DFT results

According to r²SCAN, Hf2CN [C2/m, no. 12] (remark: doubtful: two programs disagree under PBEsol) has a reflectivity R(λ = 589 nm) of 42.41 %, an Im(ñ) at 589 nm of 1.683 and an Im(ñ) at 193 nm of 1.798.